Simulation summary

tetragonal ditantalum silicide [I4/mcm], suspended (100)-oriented film, 0.72 nm in thickness,, 7 atomic layers, symmetric Si termination by RPBE on rescaled r2SCAN geometries (remark: this method missed its lab check on elements' work functions) → workfunction ϕ 4.51 eV
zinc monoxide, H_{i}–N_{O}, M_tot = 1 μ_B at q = +1, M_tot = 0 μ_B at q = 0, metastable state at q = 0 by HSE06 → (+/0) defect level above the top of the valence band 0.46 eV, (+/0) defect level below the bottom of the conduction band 2.09 eV
zero-bias MIM junction of FE HfO2(001) (Pca2_1) with W(110) on both sides, 8 cation planes thick, bcc W strained to fit the film, abrupt single-domain model, polarization counted from cubic fluorite, with 1/2 O removed for each outermost cation at its top interface, polarized toward the top interface by PBEsol on r2SCAN+rVV10 geometries (remark: not checked against measurements) → through-thickness electric field in the film (positive along P, negative against it) -1.2 MV/cm
luzonite Ga0.75Al0.25As, P_{Al} center, ordered alloy by r2SCAN with HSE06 band edges → ZPL energy for electron capture by the +2 charge state 0.96 eV, reorganization energy for electron capture by the q = +2 defect 0.20 eV, average phonon energy ⟨ħω⟩ for electron trapping at a defect of charge +2 23 meV, S (Huang–Rhys, lower bound) for e⁻ capture at q = +2 8.7, classical CC-diagram barrier to nonradiative electron trapping by a defect of charge +2 0.70 eV, PL FWHM (300 K, electron capture, initial charge +2) 0.25 eV
reaction H2O + Sn(OH)3(OSnF3) → SnF3(OH) + Sn(OH)4 in aqueous solution, un-ionized molecules at 1 M in pure water, without explicit solvation by ωB97M-V/C-PCM//B3LYP-D4 (remark: checked against only a few measurements) → ΔG_rxn at 25 °C -7.6 kJ/mol
gaseous CBr2I2, name: dibromodiiodomethane by binary-encounter-Bethe (BEB) theory on G0W0 levels//ωB97X-D3(BJ) (remark: not checked against measurements) → Maxwellian EII rate coefficient at kT_e = 2 eV 1e-15 m³/s, Maxwellian EII rate coefficient at kT_e = 3 eV 7.4e-15 m³/s, Maxwellian EII rate coefficient at kT_e = 5 eV 4.2e-14 m³/s, Maxwellian EII rate coefficient at kT_e = 10 eV 1.9e-13 m³/s
cubic niobium(IV) carbide [Fm-3m], Ge_{i} center by RPBE on r2SCAN geometries (remark: not checked against measurements; the ideal crystal is unstable in this method; it pushes an atom of C off its site) → solution energy of Ge relative to bulk Ge 7.59 eV
[Bi(C2H6NO)(C2H8NO)(H2O)4]³⁺ dissolved in water, pentagonal bipyramidal, singlet, ligand bound by 1 alcohol O, 1 alcohol OH and 1 amine N, protonated at amine N and coordinated alcohol O; ligand, in any protonation state: ethanolamine by ωB97M-V/SMD//B3LYP-D4 with 12 explicit outer waters → net IAO charge on the outer-sphere waters 0.45 e